Simulation summary

When a Mg atom occupying a B lattice site in zinc blende BAs is calculated with DFT-HSE06 (remark: this charge state isn't settled), the dNN(Mg–As) at q = +1 is 2.33 Å and the magnitude of the Mg displacement from its lattice site for defect charge +1 is 0.10 Å.